First-principles data

Crystal & Space group & System & Method & Remark & Result \\
\hline
HZO & Pc & sulfur incorporated on the oxygen sublattice ($\mathrm{S_{O}}$), on the O site with 2 Hf + 2 Zr neighbours at a mean 2.19 Å, net spin 1 μB at charge +5 and 0 μB at charge +4, in a metastable form at charge +4 & r²SCAN & it has rearranged away from the named sites; one charge is never the lowest (negative U); an unsure charge correction; one vibration describes it poorly; a lower structure may be missing; such values missed their lab check & accepting-mode phonon energy ħΩ for charge state +5, along the +5/+4 configuration coordinate 32 meV; dimensionless Huang–Rhys coupling constant S for the defect relaxing in charge state +4 from its charge +5 geometry 61; accepting-mode phonon energy ħΩ for charge state +4, along the +5/+4 configuration coordinate 32 meV; FWHM at 0 K of the luminescence from electron capture by a centre of charge +5 0.44 eV \\
IGZO & P2/m & oxygen–aluminum defect pair ($\mathrm{O_{i}}$–$\mathrm{Al_{Ga}}$), with its cations ordered, net spin 1 μB at charge +1 and 0 μB at charge 0 & HSE & such values missed their lab check & accepting-mode phonon energy ħΩ for charge state +1, along the +1/0 configuration coordinate 31 meV; energy released on relaxing charge state 0 from the equilibrium geometry of charge state +1 to its own 1.51 eV; dimensionless Huang–Rhys coupling constant S for the defect relaxing in charge state 0 from its charge +1 geometry 40; accepting-mode phonon energy ħΩ for charge state 0, along the +1/0 configuration coordinate 34 meV; FWHM at 0 K of the luminescence from electron capture by a centre of charge +1 0.59 eV \\